Task: estimate the optB88-vdW//rev-vdW-DF2 result for N₂ on NbSi₂(10-12) with Si termination and an N precoverage of 5.9 per nm² (supercell area of 1.53 nm²) (remark: the same calculation in rev-vdW-DF2 missed its lab check on clean surfaces; the surface itself rearranges; the layer rearranges into a lower form than its reference).
Answer: binding energy to the surface (negative if bound) -0.18 eV and change in adsorbate binding energy from the clean surface (positive = weakened, negative = strengthened) 0.26 eV